Calculated properties

Ni(dmap)2 adsorbed on Ni/Si-terminated NiSi(111), dmap: 1-dimethylamino-2-propoxide | RPBE//rev-vdW-DF2 (remark: the same calculation in rev-vdW-DF2 missed its lab check on binding energies; some starts fell apart, so it may be short-lived) | harmonic Gibbs free energy of adsorption at 10 Pa and 200 °C -1.37 eV | harmonic Gibbs free energy of adsorption at 10 Pa and 300 °C -1.10 eV | harmonic Gibbs free energy of adsorption at 10 Pa and 400 °C -0.83 eV
clean Ru(0001), band of the symmetric C-H stretch of CH3 bonded to Ga (2 modes per cell) at the reacting site after the step GaMe3 → GaMe2* + Me*, cell area 1.0 nm² | r²SCAN+rVV10 (remark: not checked against measurements; the product may have lower forms) | per-cell infrared absorption intensity for light polarized normal to the surface 12 km/mol
amorphous Ga-Zn oxide (Ga:Zn = 1:1), Ga atom (neighbours O at 1.79, 1.84, 1.87 and 1.89 Å; nearest metal Zn at 2.80 Å; 6.04 Å from the defect) at an O vacancy holding one H (charge 0; as H on metal; the missing O was bonded to 1 Ga and 3 Zn; nearest metals Zn at 1.7 Å, Zn at 2.0 Å, Ga at 2.2 Å, Zn at 2.7 Å and Zn at 3.0 Å) | HSE06 on r²SCAN geometries (remark: a learned potential made the glass; it may ionize in a larger cell; this form is never the stable one in HSE06) | s-orbital spin population in the atom's PAW sphere 0.004 electrons | on-site p spin magnetisation within the PAW radius 0.002 electrons | d-orbital spin population in the atom's PAW sphere 0.000 electrons
V_O near the interface of orthorhombic HfO2 with its (100) face on amorphous SiO2, depth 4.5 Å in o-HfO2 (from interface 1), 3-fold Hf-coordinated site | HSE06 (remark: one site in one model; shallow levels aren't counted; a nearby site is lower; a lower state of another sort isn't counted) | most stable charge state for EF at the valence band maximum of orthorhombic HfO2 2 e | q_stable at EF = E_CBM of orthorhombic HfO2 -2 e
reaction Sc(cyclo[CCHCHCHCH])(Cp)* → Sc(Cp)* + cyclo[CCHCHCHCH]* on Sc/Si-terminated ScSi(010) (axes c < a < b) | harmonic transition-state theory on rev-vdW-DF2 (remark: this method missed its lab check on barriers; a much lower path may exist; no saddle, and the path may rise further) | log10 of the forward rate coefficient in s⁻¹ at 200 °C -8.9 | log10 of the forward rate coefficient in s⁻¹ at 300 °C -4.9 | log10 of the forward rate coefficient in s⁻¹ at 400 °C -2.1 | log10 of the reverse reaction rate per site in s⁻¹ at unit coverages and 300 °C 8.4
bixbyite Y2O3, Mn on Y's site, on the Y site with 6 O neighbours at a mean 2.28 Å, net spin 4 μB at charge +2 and 3 μB at charge +1 | HSE06 (remark: the same atoms are lower as another defect; the host itself traps this carrier about as well) | (2+/1+) level relative to the valence band maximum 0.22 eV | (2+/1+) level's depth below the conduction band minimum 5.44 eV
Pd segregant at the N-terminated Mo(110)/TiN(111) coincidence interface, energetically preferred site, 0.98 nm² of interface per solute atom, 14:13 surface cells matched at 0.8°, mismatch strain of 0.2% and -2.7% taken up by TiN | r²SCAN (remark: an idealized interface, with no sites tried inside the TiN) | distance from the Pd solute to the nearest Mo atom 2.72 Å | distance from the Pd solute to the nearest N atom 3.51 Å | Bader charge of the Pd solute -0.89 e | Hirshfeld magnetic moment of the palladium solute 0.00 μB | Voronoi polyhedral volume of the Pd solute atom 16.2 Å3
CH3CH2OH* dissociation to CH3CHOH* + H* on CO/Mo(110) with 10.7 CO species/nm², surface cell area 1.12 nm² | r²SCAN+rVV10//rev-vdW-DF2 (remark: the same calculation in rev-vdW-DF2 missed its lab check on clean surfaces' barriers) | Ea from the adsorbed reactant 1.05 eV | apparent activation barrier, referenced to the gas-phase reactant 0.33 eV
rearranged form of bare C54-TiSi2(001), after adsorbing 7.7 S per nm², reaction H2S(g) → S(surface) + H2(g), 1.57 nm² surface cell | rev-vdW-DF2//r²SCAN+rVV10 (remark: not checked against measurements; a rebuilt layer, which a real surface needn't reach) | coverage-averaged reaction energy, 0 → this coverage -1.73 eV
tetragonal BTO, Ar interstitial defect (Ar_i) | r²SCAN with HSE06 band edges (remark: the perfect host is probably unstable at 0 K; a lower state may be missing; the carriers may be the host's own; the host's gap is unsure; the carriers probably lie mostly on the host's atoms; the guest may have taken a host atom's site) | (2+/0) level relative to the valence band maximum 2.24 eV | (2+/0) level's depth below the conduction band minimum 1.07 eV
silicon carbide (F-43m), Be_Si at the C core of the 90° Shockley partial dislocation, Burgers vector 1/6⟨112⟩, line along ⟨110⟩, glide plane (111), core structure: glide set, with the double-period reconstruction, one defect per 12.3 Å of line | HSE06 on r²SCAN geometries (remark: the same calculation in r2SCAN missed its lab check in Si) | defect–dislocation binding energy at midgap EF, q = 0 at the core and q = -1 in the bulk, positive for attraction 1.27 eV | Eb to the dislocation (q = 0, Eb > 0 attractive) 2.13 eV | Eb to the dislocation (q = -1, Eb > 0 attractive) 1.20 eV | Eb to the dislocation (q = -2, Eb > 0 attractive) 0.37 eV
magnesia, substitutional Ga impurity at the Mg site adjacent to a substitutional Li impurity at the Mg site (Ga_Mg–Li_Mg), ground-state structure at each charge state q | HSE06 (remark: the supercell may bias an open shell's anisotropy; not checked against measurements) | minimum dE_f/dε over defect orientations for biaxial tensile strain in the (001) plane, q = +1, EF at the VBM 2 meV/% | biaxial strain coefficient of the defect formation energy ((001) plane, tensile positive), highest value over all orientations, charge state +1, Fermi energy at the valence-band edge 22 meV/% | dE_f/dε for uniaxial stress ∥ [110] (ε > 0 in tension, q = +1, EF = E_VBM, min. over orientations) -5 meV/% | formation energy change per unit tensile strain under [110] uniaxial stress, highest value over orientations, q = +1, EF at the valence band maximum 12 meV/%
gaseous RhH(Me-amd)(CH3)(CO)2, Me-amd: N,N'-dimethylacetamidinate | ωB97X-D3(BJ) | magnitude of the dipole moment 2.49 D
the reaction CHCHCH* → CHCHC* + H* on Rh(100) | harmonic transition-state theory on RPBE//rev-vdW-DF2 | log10 of the forward rate coefficient in s⁻¹ at 200 °C 4.7 | log10 of the forward rate coefficient in s⁻¹ at 300 °C 6.2 | log10 of the forward rate coefficient in s⁻¹ at 400 °C 7.2 | log10 of the reverse reaction rate per site in s⁻¹ at unit coverages and 300 °C 7.5
elementary step Al(CH3CH(CH2)CH3)2* + RuF5* → Al(CH3CH(CH2)CH3)2F* + RuF4* over RuAl(100) with Al termination | harmonic transition-state theory on RPBE//rev-vdW-DF2 (remark: only an estimate, as no saddle converged) | log10 of the reverse reaction rate per site in s⁻¹ at unit coverages and 300 °C -9.9
α-cristobalite SiO2(101) with a single-silanol density of 4.9 nm⁻², band of the O-H stretch of OH bonded to Hf and Zr (one mode per cell) at the reacting site after the step Hf-O-H* + Zr(NMe2)4 → Hf-O-Zr(NMe2)3* + HNMe2 (earlier: HfCl4 binds at O-H and loses Cl as HCl, then H2O replaces the grafted group's Cl with OH, releasing HCl (three times)), cell area 1.6 nm² | r²SCAN+rVV10 (remark: not checked against measurements; the product may have lower forms) | per-cell infrared absorption intensity for light polarized normal to the surface 1.4 km/mol
diamond cubic Si (Fd-3m), Au on Si's site next to S on Si's site, in its lowest form at each charge | r²SCAN | charge-state -1 relaxation volume, Fermi level pinned to the valence band edge 2.0 Å3 | relaxation volume ΔV_rel of the -1 charge state, Fermi energy at the conduction band edge 4.9 Å3 | dΔE_f/dε for (001) in-plane biaxial strain (positive in tension), q = -1, εF = 0 at the VBM -16 meV/% | dE_f/dε for uniaxial stress ∥ [110] (ε > 0 in tension, q = -1, EF = E_VBM, min. over orientations) -10 meV/% | formation energy change per unit tensile strain under [110] uniaxial stress, highest value over orientations, q = -1, EF at the valence band maximum -4 meV/%
shorted PbTiO3-based FeCAP (P4mm phase, (001) orientation) with Ir(001) electrodes, 16 cation planes thick, ending in TiO2 below and PbO above, fcc Ir strained to fit the film, abrupt single-domain model, polarized away from the top interface | r²SCAN+rVV10 (remark: not checked against measurements; carriers spilled into the film in r2SCAN+rVV10, so barriers and fields reflect a pinned band edge, not the interface) | E⊥ in the film (normal to the film plane, negative if opposing P) -4.0 MV/cm
bare β-Ga2O3 (010) surface, surface Ga atom (bonded to 3 O, and to Zn of the adsorbate; 0.1 Å below the adsorbate-free surface's top heavy atom) beside reacted ZnEt2 (split into C2H5Zn (on Ga and O) and C2H5 (on Ga)), adsorbed at a surface density of 0.73 × 10¹⁴ per cm² | r²SCAN ΔSCF on r²SCAN+rVV10 geometries (remark: its lab check passed, but had no case like this; the surface is metastable, as it has a lower form; its calibration, in a metal, may not carry over; other products may be lower) | Ga 2p3/2 binding energy (referenced to the vacuum level of the adsorbate-free surface, calibrated to one measured line) 1123.26 eV
F/Si0.5Ge0.5(100)-(2×1) at a coverage of one F on each dimer atom, etch step (*GeF)(*Si)2SiF + H(g) → (*Si)2SiHF + *GeF• (H• breaking the Si-Ge dimer bond, from the Si side), at a site with one Si that starts bonded to F at 1.60, Si at 2.35, Si at 2.36 and Ge at 2.47 Å, whose 2.47 Å bond breaks, 1.22 nm² cell | r²SCAN+rVV10 (remark: one random arrangement of the alloy) | length of the new silicon–hydrogen bond in the reaction product 1.49 Å
Zn interstitial in a-Ir45Ta55, relaxation started from the biggest holes in the network, averaged over sites | r²SCAN (remark: not checked against measurements; a learned potential made the glass; other atoms move most in some hops) | insertion energy at the transition state of the easiest hop, with respect to bulk Zn 1.58 eV
reaction 3 Zr(CH3O)(MeCp)2(CH3)(g) + 2 SiCl4(g) → ZrSi2(s) + 2 ZrCl4(g) + 6 cyclo[C(CH2)CHCHCHCH](g) + 3/2 C2H2(g) + 3 CO(g) + 21/2 H2(g) | optB88-vdW//rev-vdW-DF2 (remark: this method missed its lab check, putting depositions too far uphill) | electronic reaction energy ΔEr 21.20 eV | ΔG_rxn (200 °C, each gas at 1 bar) 6.40 eV | ΔG_rxn (300 °C, each gas at 1 bar) 3.88 eV | ΔG_rxn (400 °C, each gas at 1 bar) 1.36 eV
carbon (Fd-3m), substitutional Be impurity adjacent to a C self-interstitial (Be_C–C_i), charge -1, spin 1/2, about C1 symmetry, nucleus: C with 4 C at 1.44 to 1.57 Å, 2.26 Å from the atom with the most spin | HSE06 (remark: this charge is never the stable one) | ¹³C hyperfine A-tensor eigenvalue closest to zero 62.1 MHz | A(¹³C) principal value (second largest in magnitude) 63.0 MHz | principal ¹³C hyperfine coupling constant of largest magnitude 79.3 MHz | part of the ¹³C hyperfine constant a_iso due to core-electron spin polarization -4.58 MHz
polar orthorhombic (Pca21) Hf0.5Zr0.5O2 with La on 6.25% of the cation sites and Ta on 6.25% of the cation sites, (001) film at +2% biaxial strain, one quasi-random Hf14Zr14La2Ta2O64 cell, uniform polarization reversal with the polar and spacer layers swapping roles | r²SCAN+rVV10 (remark: not checked against measurements) | energy of the switched state relative to the initial state, with the dopant sites unchanged -4.2 meV per formula unit | Ps along c (ΔP/2) 42.9 μC/cm2